DFT results

V4CoRu3 (Im-3m) by HSEsol → volume 12.8 Å³ per atom
NpO4Se4Th3 (I4mm) by GGA-PBEsol → volume 18.2 Å³ per atom